AlGa$_{3}$Te$_{6}$ in R$\bar{3}$ by DFT-r2SCAN -> density of states within about 0.2 eV of the Fermi level 0.262 states/eV per atom
FePdS$_{2}$ in P$\bar{6}$m2, under uniaxial strain of -3% in the [0001] direction, other dimensions fixed by DFT-HSE06 -> density of states within about 0.2 eV of the Fermi level 0.314 states/eV per atom, spin polarisation near the Fermi level 34.17 %, largest spin moment on one atom 2.619 μB